First-principles data

1. amorphous In-Ga-Zn oxide (In:Ga:Zn = 1:3:2), O atom (neighbours Zn at 1.90 Å (which has 3 O), Ga at 2.02 Å (5 O), Ga at 2.13 Å (5 O), In at 2.19 Å (6 O); 3.63 Å from the defect) at interstitial H (charge -1; as H on metal; nearest metals Ga at 1.6 Å, Ga at 2.4 Å, Zn at 2.4 Å, Ga at 2.8 Å and Zn at 2.9 Å): HSE06 on r2SCAN geometries (remark: such values missed their lab check; a learned potential made the glass; usually not the lowest form at this charge; includes a lasting rearrangement of the glass; the sign means little, as η is near 1) quadrupole coupling C_Q of ¹⁷O -1.78 MHz, field-gradient asymmetry η 0.81
2. amorphous In-Ga-Zn oxide (In:Ga:Zn = 2:3:1), O atom (bonded to 1 In and 2 Ga at 1.86 to 2.15 Å), defect-free, quenched sample 2: LAK on r2SCAN geometries (remark: such values missed their lab check; a learned potential made the glass) quadrupole coupling C_Q of ¹⁷O 4.72 MHz
3. amorphous multicomponent oxide with In, Ga and Zn cations in a mole ratio of 2:1:1, O atom (bonded to 2 In and 1 Ga; 3.93 Å from the defect) at interstitial H (charge -1; as a hydroxyl; nearest metals In at 2.7 Å, In at 2.8 Å, In at 2.9 Å, Ga at 2.9 Å and Ga at 2.9 Å): r2SCAN meta-GGA (remark: such values missed their lab check; a learned potential made the glass; metals trap two of the electrons, and in HSE06 such forms are almost never as stable as charge +1; includes a lasting rearrangement of the glass) quadrupole coupling C_Q of ¹⁷O 3.52 MHz, field-gradient asymmetry η 0.70
4. low-density non-crystalline InGaZnO₄ (mass density 5.53 g/cm³), O atom (bonded to 1 In, 1 Ga and 1 Zn; 3.53 Å from the defect) at interstitial H (charge -1; as H on metal; nearest metals Zn at 1.7 Å, Zn at 1.9 Å, Zn at 2.1 Å, Ga at 2.7 Å and Zn at 2.7 Å): r2SCAN meta-GGA (remark: such values missed their lab check; a learned potential made the glass; usually not the lowest form at this charge) quadrupole coupling C_Q of ¹⁷O 4.43 MHz, field-gradient asymmetry η 0.69
5. amorphous In-Ga mixed oxide with a molar In-to-Ga ratio of 3:1, O atom (bonded to 3 In; 3.06 Å from the defect) at interstitial H (charge -1; as H on metal; nearest metals In at 1.8 Å, In at 1.9 Å, Ga at 2.8 Å, Ga at 3.0 Å and Ga at 3.7 Å): r2SCAN meta-GGA (remark: such values missed their lab check; a learned potential made the glass; usually not the lowest form at this charge) quadrupole coupling C_Q of ¹⁷O 5.20 MHz, field-gradient asymmetry η 0.40
6. amorphous Ga-Zn mixed oxide with a molar Ga-to-Zn ratio of 1:2, O atom (bonded to 1 Ga and 2 Zn; 2.70 Å from the defect) at interstitial H (charge -1; as a hydroxyl; nearest metals Zn at 2.4 Å, Ga at 2.5 Å, Zn at 2.5 Å, Zn at 2.5 Å and Ga at 3.0 Å): r2SCAN meta-GGA (remark: such values missed their lab check; a learned potential made the glass; metals trap two of the electrons, and in HSE06 such forms are almost never as stable as charge +1) quadrupole coupling C_Q of ¹⁷O 5.51 MHz, field-gradient asymmetry η 0.38
7. amorphous multicomponent oxide with In, Ga and Zn cations in a mole ratio of 1:1:4, O atom (bonded to 1 Ga and 3 Zn; 3.84 Å from the defect) at an O vacancy (charge 0; the missing O was bonded to 4 Zn; nearest metals Zn at 1.5 Å, Zn at 1.8 Å, Zn at 1.9 Å, Zn at 3.2 Å and Zn at 3.3 Å): r2SCAN meta-GGA (remark: such values missed their lab check; a learned potential made the glass) quadrupole coupling C_Q of ¹⁷O -2.62 MHz, field-gradient asymmetry η 0.65
8. amorphous multicomponent oxide with In, Ga and Zn cations in a mole ratio of 2:2:1, O atom (bonded to 1 In and 2 Ga; 2.03 Å from the defect) at interstitial H (charge +1; as a hydroxyl; nearest metals Ga at 2.4 Å, Zn at 2.6 Å, In at 2.7 Å, Ga at 2.8 Å and In at 2.9 Å): HSE06 on r2SCAN geometries (remark: such values missed their lab check; a learned potential made the glass) quadrupole coupling C_Q of ¹⁷O -5.08 MHz
9. amorphous multicomponent oxide with In, Ga and Zn cations in a mole ratio of 3:1:2, O atom (bonded to 1 In, 1 Ga and 2 Zn at 1.93 to 2.25 Å), sample 6, generated by quenching, no defect introduced: HSE06 on r2SCAN geometries (remark: such values missed their lab check; a learned potential made the glass) quadrupole coupling C_Q of ¹⁷O 1.65 MHz
10. amorphous multicomponent oxide with In, Ga and Zn cations in a mole ratio of 4:2:3, O atom (bonded to 3 In; 3.10 Å from the defect) at interstitial H (charge -1; as H on metal; nearest metals In at 1.9 Å, In at 2.1 Å, In at 3.0 Å, Zn at 3.3 Å and Ga at 3.6 Å): LAK on r2SCAN geometries (remark: such values missed their lab check; a learned potential made the glass; usually not the lowest form at this charge) quadrupole coupling C_Q of ¹⁷O 4.61 MHz
11. amorphous In-Ga mixed oxide with a molar In-to-Ga ratio of 1:1, O atom (bonded to 4 In; 2.85 Å from the defect) at an O vacancy (charge 0; the missing O was bonded to 1 In and 2 Ga; nearest metals Ga at 1.6 Å, In at 1.6 Å, Ga at 2.7 Å, Ga at 3.0 Å and In at 3.2 Å): r2SCAN meta-GGA (remark: such values missed their lab check; a learned potential made the glass) quadrupole coupling C_Q of ¹⁷O 1.72 MHz, field-gradient asymmetry η 0.79
12. amorphous multicomponent oxide with In, Ga and Zn cations in a mole ratio of 2:1:2, O atom (bonded to 1 In and 2 Ga; 2.43 Å from the defect) at interstitial H (charge -1; as H on metal; nearest metals In at 1.8 Å, In at 2.0 Å, In at 3.0 Å, Ga at 3.0 Å and Zn at 3.2 Å): HSE06 on r2SCAN geometries (remark: such values missed their lab check; a learned potential made the glass; usually not the lowest form at this charge) quadrupole coupling C_Q of ¹⁷O -3.41 MHz
13. amorphous Ga-Zn oxide (Ga:Zn = 2:1), O atom (bonded to 2 Ga and 1 Zn; 3.16 Å from the defect) at an O vacancy (charge +2; the missing O was bonded to 3 Ga; nearest metals Ga at 2.0 Å, Ga at 2.2 Å, Ga at 2.4 Å, Zn at 3.1 Å and Ga at 3.1 Å): HSE06 on r2SCAN geometries (remark: such values missed their lab check; a learned potential made the glass) quadrupole coupling C_Q of ¹⁷O 6.07 MHz
14. amorphous multicomponent oxide with In, Ga and Zn cations in a mole ratio of 1:2:1, O atom (bonded to 3 In and 1 Ga at 1.89 to 2.37 Å), sample 1, generated by quenching, no defect introduced: HSE06 on r2SCAN geometries (remark: such values missed their lab check; a learned potential made the glass) quadrupole coupling C_Q of ¹⁷O 4.82 MHz
15. amorphous multicomponent oxide with In, Ga and Zn cations in a mole ratio of 5:1:3, O atom (bonded to 2 In, 1 Ga and 1 Zn at 1.92 to 2.28 Å), sample 1, generated by quenching, no defect introduced: r2SCAN meta-GGA (remark: such values missed their lab check; a learned potential made the glass) quadrupole coupling C_Q of ¹⁷O -1.82 MHz, field-gradient asymmetry η 0.45
16. amorphous multicomponent oxide with In, Ga and Zn cations in a mole ratio of 3:1:1, O atom (bonded to 2 In, 1 Ga and 1 Zn; 2.74 Å from the defect) at an O vacancy (charge 0; the missing O was bonded to 1 In and 2 Ga; nearest metals Ga at 1.6 Å, In at 1.7 Å, Ga at 2.4 Å, Zn at 2.6 Å and In at 3.4 Å): LAK on r2SCAN geometries (remark: such values missed their lab check; a learned potential made the glass) quadrupole coupling C_Q of ¹⁷O -1.89 MHz
17. amorphous form of In₂O₃, O atom (bonded to 3 In at 2.09 to 2.23 Å), sample 1, generated by quenching, no defect introduced: HSE06 on r2SCAN geometries (remark: such values missed their lab check; a learned potential made the glass) quadrupole coupling C_Q of ¹⁷O 2.32 MHz
18. amorphous form of Ga₂O₃, O atom (bonded to 3 Ga; 2.91 Å from the defect) at an O vacancy holding one H (charge -1; as H on metal; the missing O was bonded to 3 Ga; nearest metals Ga at 1.7 Å, Ga at 1.9 Å, Ga at 2.3 Å, Ga at 3.4 Å and Ga at 3.6 Å): HSE06 on r2SCAN geometries (remark: such values missed their lab check; a learned potential made the glass; metals trap two of the electrons, and in HSE06 such forms are almost never as stable as charge +1) quadrupole coupling C_Q of ¹⁷O 5.56 MHz
19. amorphous In-Ga oxide (In:Ga = 1:2), O atom (bonded to 3 In and 1 Ga; 3.87 Å from the defect) at an O vacancy holding one H (charge +1; as H on metal; the missing O was bonded to 1 In and 3 Ga; nearest metals Ga at 2.1 Å, Ga at 2.1 Å, In at 2.2 Å, Ga at 2.4 Å and Ga at 3.2 Å): HSE06 on r2SCAN geometries (remark: such values missed their lab check; a learned potential made the glass) quadrupole coupling C_Q of ¹⁷O 1.97 MHz
20. amorphous multicomponent oxide with In, Ga and Zn cations in a mole ratio of 1:1:2, O atom (bonded to 1 In and 3 Zn; 3.07 Å from the defect) at interstitial H (charge -1; as a hydroxyl; nearest metals Zn at 2.3 Å, Zn at 2.4 Å, In at 2.5 Å, Ga at 2.6 Å and Ga at 2.8 Å): LAK on r2SCAN geometries (remark: such values missed their lab check; a learned potential made the glass; it may ionize in a larger cell; metals trap two of the electrons, and in HSE06 such forms are almost never as stable as charge +1) quadrupole coupling C_Q of ¹⁷O 1.89 MHz
21. amorphous In-Ga oxide (In:Ga = 2:1), O atom (bonded to 3 In and 1 Ga at 2.09 to 2.32 Å), defect-free, quenched sample 2: r2SCAN with semicore states (remark: such values missed their lab check; a learned potential made the glass) quadrupole coupling C_Q of ¹⁷O 1.37 MHz
22. amorphous In-Zn mixed oxide with a molar In-to-Zn ratio of 1:5, O atom (bonded to 2 In and 2 Zn at 2.08 to 2.21 Å), sample 1, generated by quenching, no defect introduced: r2SCAN meta-GGA (remark: such values missed their lab check; a learned potential made the glass) quadrupole coupling C_Q of ¹⁷O 3.40 MHz, field-gradient asymmetry η 0.46
23. amorphous Ga-Zn oxide (Ga:Zn = 1:1), O atom (bonded to 1 Ga and 3 Zn; 3.01 Å from the defect) at interstitial H (charge +1; as a hydroxyl; nearest metals Ga at 2.2 Å, Zn at 2.4 Å, Zn at 2.5 Å, Zn at 2.6 Å and Ga at 2.7 Å): HSE06 on r2SCAN geometries (remark: such values missed their lab check; a learned potential made the glass) quadrupole coupling C_Q of ¹⁷O 2.49 MHz
24. amorphous In-Ga-Zn oxide (In:Ga:Zn = 5:1:6), O atom (bonded to 1 In and 3 Zn; 3.82 Å from the defect) at an O vacancy holding one H (charge +1; as H on metal; the missing O was bonded to 4 In; nearest metals In at 1.9 Å, In at 2.3 Å, In at 2.3 Å, In at 2.4 Å and In at 3.8 Å): HSE06 on r2SCAN geometries (remark: such values missed their lab check; a learned potential made the glass) quadrupole coupling C_Q of ¹⁷O -2.20 MHz